Relaxed structures from a DFT study of these cases, among others:
- a bilayer of BiTeCl (Te-Bi-Cl from the bottom) on BiTeCl (Cl-Bi-Te from the bottom) in AcB CbA stacking; sites lettered from the bottom, anions in capitals
- a bilayer of BiTeCl (Te-Bi-Cl from the bottom) on BiTeCl (Cl-Bi-Te from the bottom) in AcB AcB stacking; sites lettered from the bottom, anions in capitals
- a bilayer of BiTeCl (Te-Bi-Cl from the bottom) on BiTeCl (Cl-Bi-Te from the bottom) midway between AcB CbA and AcB AcB stacking; sites lettered from the bottom, anions in capitals
- a bilayer of BiTeCl (Te-Bi-Cl from the bottom) on BiTeCl (Cl-Bi-Te from the bottom) in AcB BaC stacking; sites lettered from the bottom, anions in capitals
- a bilayer of BiTeCl (Te-Bi-Cl from the bottom) on BiTeCl (Cl-Bi-Te from the bottom) sliding from AcB CbA to AcB AcB stacking; sites lettered from the bottom, anions in capitals
- a bilayer of BiTeCl (Te-Bi-Cl from the bottom) on BiTeCl (Cl-Bi-Te from the bottom) with its upper layer shifted 1/6 of the cell's long diagonal from AcB BaC stacking; sites lettered from the bottom, anions in capitals
- a bilayer of BiTeCl (Te-Bi-Cl from the bottom) on BiTeCl (Cl-Bi-Te from the bottom) with its upper layer shifted 5/12 of the cell's long diagonal from AcB BaC stacking; sites lettered from the bottom, anions in capitals
- a bilayer of BiTeCl (Te-Bi-Cl from the bottom) on BiTeCl (Cl-Bi-Te from the bottom) with its upper layer shifted 7/12 of the cell's long diagonal from AcB BaC stacking; sites lettered from the bottom, anions in capitals

They can include metastable forms, forms that only their symmetry keeps from distorting, and reference structures, such as a clean host or a free molecule. Many lattices were held, and may come from another functional.

A free-standing sheet (2 Bi, 2 Cl and 2 Te atoms), relaxed in r2SCAN+rVV10:
6
Lattice="3.6778 -2.1234 0 3.6778 2.1234 0 0 0 24" pbc="T T F"
Cl 4.904 0 6.547
Bi 2.452 0 8.165
Te 0 0 9.937
Te 0 0 14.063
Bi 4.904 0 15.835
Cl 2.452 0 17.453

A free-standing sheet (2 Bi, 2 Cl and 2 Te atoms), relaxed in r2SCAN+rVV10 with the layers' lateral shift held:
6
Lattice="3.6778 -2.1234 0 3.6778 2.1234 0 0 0 24" pbc="T T F"
Cl 4.906 0 6.7
Bi 2.454 0 8.319
Te 7.352 0 10.091
Te 1.23 0 13.909
Bi 6.128 0 15.681
Cl 3.676 0 17.3

A free-standing sheet (2 Bi, 2 Cl and 2 Te atoms), relaxed in r2SCAN+rVV10:
6
Lattice="3.6778 -2.1234 0 3.6778 2.1234 0 0 0 24" pbc="T T F"
Cl 4.904 0 6.911
Bi 2.452 0 8.529
Te 0 0 10.302
Te 2.452 0 13.698
Bi 0 0 15.471
Cl 4.904 0 17.089

A free-standing sheet (2 Bi, 2 Cl and 2 Te atoms), relaxed in r2SCAN+rVV10 with the layers' lateral shift held:
6
Lattice="3.6778 -2.1234 0 3.6778 2.1234 0 0 0 24" pbc="T T F"
Cl 4.899 0 6.879
Bi 2.455 0 8.498
Te 0.001 0 10.271
Te 3.063 0 13.729
Bi 0.61 0 15.502
Cl 5.521 0 17.121

A free-standing sheet (2 Bi, 2 Cl and 2 Te atoms), relaxed in r2SCAN+rVV10 with the layers' lateral shift held:
6
Lattice="3.6778 -2.1234 0 3.6778 2.1234 0 0 0 24" pbc="T T F"
Cl 4.896 0 6.868
Bi 2.46 0 8.486
Te 0 0 10.259
Te 3.678 0 13.741
Bi 1.218 0 15.514
Cl 6.137 0 17.132

A free-standing sheet (2 Bi, 2 Cl and 2 Te atoms), relaxed in r2SCAN+rVV10 with the layers' lateral shift held:
6
Lattice="3.6778 -2.1234 0 3.6778 2.1234 0 0 0 24" pbc="T T F"
Cl 4.898 0 6.917
Bi 2.46 0 8.535
Te 7.353 0 10.307
Te 4.294 0 13.693
Bi 1.831 0 15.465
Cl 6.748 0 17.083

A free-standing sheet (2 Bi, 2 Cl and 2 Te atoms), relaxed in r2SCAN+rVV10:
6
Lattice="3.6778 -2.1234 0 3.6778 2.1234 0 0 0 24" pbc="T T F"
Cl 4.904 0 6.974
Bi 2.452 0 8.591
Te 0 0 10.363
Te 4.904 0 13.637
Bi 2.452 0 15.409
Cl 0 0 17.026

A free-standing sheet (2 Bi, 2 Cl and 2 Te atoms), relaxed in r2SCAN+rVV10 with the layers' lateral shift held:
6
Lattice="3.6778 -2.1234 0 3.6778 2.1234 0 0 0 24" pbc="T T F"
Cl 4.906 0 6.706
Bi 2.445 0 8.325
Te 0.004 0 10.097
Te 6.126 0 13.903
Bi 3.684 0 15.675
Cl 1.223 0 17.294

A free-standing sheet (2 Bi, 2 Cl and 2 Te atoms), relaxed in rev-vdW-DF2:
6
Lattice="3.6807 -2.125 0 3.6807 2.125 0 0 0 25" pbc="T T F"
Cl 4.908 0 7.073
Bi 2.454 0 8.704
Te 0 0 10.499
Te 0 0 14.501
Bi 4.908 0 16.296
Cl 2.454 0 17.927

A free-standing sheet (2 Bi, 2 Cl and 2 Te atoms), relaxed in rev-vdW-DF2 with the layers' lateral shift held:
6
Lattice="3.6807 -2.125 0 3.6807 2.125 0 0 0 25" pbc="T T F"
Cl 4.91 0 7.221
Bi 2.455 0 8.852
Te 7.357 0 10.647
Te 1.231 0 14.353
Bi 6.133 0 16.148
Cl 3.678 0 17.779

A free-standing sheet (2 Bi, 2 Cl and 2 Te atoms), relaxed in rev-vdW-DF2:
6
Lattice="3.6807 -2.125 0 3.6807 2.125 0 0 0 25" pbc="T T F"
Cl 4.908 0 7.438
Bi 2.454 0 9.069
Te 0 0 10.866
Te 2.454 0 14.134
Bi 0 0 15.931
Cl 4.908 0 17.562

A free-standing sheet (2 Bi, 2 Cl and 2 Te atoms), relaxed in rev-vdW-DF2 with the layers' lateral shift held:
6
Lattice="3.6807 -2.125 0 3.6807 2.125 0 0 0 25" pbc="T T F"
Cl 4.902 0 7.41
Bi 2.458 0 9.04
Te 0.001 0 10.837
Te 3.066 0 14.163
Bi 0.61 0 15.96
Cl 5.526 0 17.59

A free-standing sheet (2 Bi, 2 Cl and 2 Te atoms), relaxed in rev-vdW-DF2 with the layers' lateral shift held:
6
Lattice="3.6807 -2.125 0 3.6807 2.125 0 0 0 25" pbc="T T F"
Cl 4.899 0 7.404
Bi 2.463 0 9.034
Te 7.361 0 10.83
Te 3.681 0 14.17
Bi 1.218 0 15.966
Cl 6.143 0 17.596

A free-standing sheet (2 Bi, 2 Cl and 2 Te atoms), relaxed in rev-vdW-DF2 with the layers' lateral shift held:
6
Lattice="3.6807 -2.125 0 3.6807 2.125 0 0 0 25" pbc="T T F"
Cl 4.901 0 7.463
Bi 2.464 0 9.093
Te 7.358 0 10.889
Te 4.297 0 14.111
Bi 1.83 0 15.907
Cl 6.755 0 17.537

A free-standing sheet (2 Bi, 2 Cl and 2 Te atoms), relaxed in rev-vdW-DF2:
6
Lattice="3.6807 -2.125 0 3.6807 2.125 0 0 0 25" pbc="T T F"
Cl 4.908 0 7.53
Bi 2.454 0 9.16
Te 0 0 10.956
Te 4.908 0 14.044
Bi 2.454 0 15.84
Cl 0 0 17.47

A free-standing sheet (2 Bi, 2 Cl and 2 Te atoms), relaxed in rev-vdW-DF2 with the layers' lateral shift held:
6
Lattice="3.6807 -2.125 0 3.6807 2.125 0 0 0 25" pbc="T T F"
Cl 4.91 0 7.23
Bi 2.447 0 8.86
Te 0.004 0 10.656
Te 6.13 0 14.344
Bi 3.688 0 16.14
Cl 1.224 0 17.77

A free-standing sheet (2 Bi, 2 Cl and 2 Te atoms), relaxed in optB86b-vdW:
6
Lattice="3.6683 -2.1179 0 3.6683 2.1179 0 0 0 25" pbc="T T F"
Cl 4.891 0 7.068
Bi 2.446 0 8.705
Te 0 0 10.504
Te 0 0 14.496
Bi 4.891 0 16.295
Cl 2.446 0 17.932

A free-standing sheet (2 Bi, 2 Cl and 2 Te atoms), relaxed in optB86b-vdW with the layers' lateral shift held:
6
Lattice="3.6683 -2.1179 0 3.6683 2.1179 0 0 0 25" pbc="T T F"
Cl 4.894 0 7.217
Bi 2.447 0 8.853
Te 7.332 0 10.652
Te 1.227 0 14.348
Bi 6.112 0 16.147
Cl 3.666 0 17.783

A free-standing sheet (2 Bi, 2 Cl and 2 Te atoms), relaxed in optB86b-vdW:
6
Lattice="3.6683 -2.1179 0 3.6683 2.1179 0 0 0 25" pbc="T T F"
Cl 4.891 0 7.433
Bi 2.446 0 9.069
Te 0 0 10.869
Te 2.446 0 14.131
Bi 0 0 15.931
Cl 4.891 0 17.567

A free-standing sheet (2 Bi, 2 Cl and 2 Te atoms), relaxed in optB86b-vdW with the layers' lateral shift held:
6
Lattice="3.6683 -2.1179 0 3.6683 2.1179 0 0 0 25" pbc="T T F"
Cl 4.886 0 7.403
Bi 2.449 0 9.039
Te 0.001 0 10.838
Te 3.056 0 14.162
Bi 0.608 0 15.961
Cl 5.508 0 17.597

A free-standing sheet (2 Bi, 2 Cl and 2 Te atoms), relaxed in optB86b-vdW with the layers' lateral shift held:
6
Lattice="3.6683 -2.1179 0 3.6683 2.1179 0 0 0 25" pbc="T T F"
Cl 4.883 0 7.396
Bi 2.454 0 9.032
Te -0.001 0 10.831
Te 3.669 0 14.169
Bi 1.214 0 15.968
Cl 6.122 0 17.604

A free-standing sheet (2 Bi, 2 Cl and 2 Te atoms), relaxed in optB86b-vdW with the layers' lateral shift held:
6
Lattice="3.6683 -2.1179 0 3.6683 2.1179 0 0 0 25" pbc="T T F"
Cl 4.884 0 7.455
Bi 2.455 0 9.09
Te 7.334 0 10.889
Te 4.282 0 14.111
Bi 1.825 0 15.91
Cl 6.732 0 17.545

A free-standing sheet (2 Bi, 2 Cl and 2 Te atoms), relaxed in optB86b-vdW:
6
Lattice="3.6683 -2.1179 0 3.6683 2.1179 0 0 0 25" pbc="T T F"
Cl 4.891 0 7.52
Bi 2.446 0 9.155
Te 0 0 10.954
Te 4.891 0 14.046
Bi 2.446 0 15.845
Cl 0 0 17.48

A free-standing sheet (2 Bi, 2 Cl and 2 Te atoms), relaxed in optB86b-vdW with the layers' lateral shift held:
6
Lattice="3.6683 -2.1179 0 3.6683 2.1179 0 0 0 25" pbc="T T F"
Cl 4.894 0 7.225
Bi 2.439 0 8.861
Te 0.004 0 10.66
Te 6.11 0 14.34
Bi 3.675 0 16.139
Cl 1.22 0 17.775

A free-standing sheet (2 Bi, 2 Cl and 2 Te atoms), relaxed in LDA:
6
Lattice="3.6227 -2.0915 0 3.6227 2.0915 0 0 0 24" pbc="T T F"
Cl 4.83 0 6.7
Bi 2.415 0 8.285
Te 0 0 10.062
Te 0 0 13.938
Bi 4.83 0 15.715
Cl 2.415 0 17.3

A free-standing sheet (2 Bi, 2 Cl and 2 Te atoms), relaxed in LDA with the layers' lateral shift held:
6
Lattice="3.6227 -2.0915 0 3.6227 2.0915 0 0 0 24" pbc="T T F"
Cl 4.831 0 6.853
Bi 2.417 0 8.438
Te 7.243 0 10.216
Te 1.21 0 13.784
Bi 6.036 0 15.562
Cl 3.622 0 17.147

A free-standing sheet (2 Bi, 2 Cl and 2 Te atoms), relaxed in LDA:
6
Lattice="3.6227 -2.0915 0 3.6227 2.0915 0 0 0 24" pbc="T T F"
Cl 4.83 0 7.082
Bi 2.415 0 8.666
Te 0 0 10.447
Te 2.415 0 13.553
Bi 0 0 15.334
Cl 4.83 0 16.918

A free-standing sheet (2 Bi, 2 Cl and 2 Te atoms), relaxed in LDA with the layers' lateral shift held:
6
Lattice="3.6227 -2.0915 0 3.6227 2.0915 0 0 0 24" pbc="T T F"
Cl 4.824 0 7.054
Bi 2.42 0 8.638
Te 0.001 0 10.418
Te 3.018 0 13.582
Bi 0.599 0 15.362
Cl 5.44 0 16.946

A free-standing sheet (2 Bi, 2 Cl and 2 Te atoms), relaxed in LDA with the layers' lateral shift held:
6
Lattice="3.6227 -2.0915 0 3.6227 2.0915 0 0 0 24" pbc="T T F"
Cl 4.821 0 7.052
Bi 2.426 0 8.636
Te 7.244 0 10.416
Te 3.624 0 13.584
Bi 1.197 0 15.364
Cl 6.047 0 16.948

A free-standing sheet (2 Bi, 2 Cl and 2 Te atoms), relaxed in LDA with the layers' lateral shift held:
6
Lattice="3.6227 -2.0915 0 3.6227 2.0915 0 0 0 24" pbc="T T F"
Cl 4.821 0 7.122
Bi 2.428 0 8.706
Te 7.242 0 10.486
Te 4.23 0 13.514
Bi 1.799 0 15.294
Cl 6.651 0 16.878

A free-standing sheet (2 Bi, 2 Cl and 2 Te atoms), relaxed in LDA:
6
Lattice="3.6227 -2.0915 0 3.6227 2.0915 0 0 0 24" pbc="T T F"
Cl 4.83 0 7.194
Bi 2.415 0 8.778
Te 0 0 10.559
Te 4.83 0 13.441
Bi 2.415 0 15.222
Cl 0 0 16.806

A free-standing sheet (2 Bi, 2 Cl and 2 Te atoms), relaxed in LDA with the layers' lateral shift held:
6
Lattice="3.6227 -2.0915 0 3.6227 2.0915 0 0 0 24" pbc="T T F"
Cl 4.834 0 6.863
Bi 2.408 0 8.447
Te 0.003 0 10.224
Te 6.035 0 13.776
Bi 3.63 0 15.553
Cl 1.203 0 17.137

A free-standing sheet (2 Bi, 2 Cl and 2 Te atoms), relaxed in r2SCAN+rVV10 with the layers' lateral shift held:
6
Lattice="3.6778 -2.1234 0 3.6778 2.1234 0 0 0 24" pbc="T T F"
Cl 4.898 -0.001 6.794
Bi 2.458 -0.004 8.412
Te 3.678 -2.119 10.185
Te 3.678 0.526 13.815
Bi 1.22 0.535 15.588
Cl 6.136 0.531 17.206
